PBEsol run on Mg2Y3Lu in C2, #5 finished: average distance from Y to its 12 nearest neighbors = 3.399 Å, average distance from Lu to its 12 nearest neighbors = 3.394 Å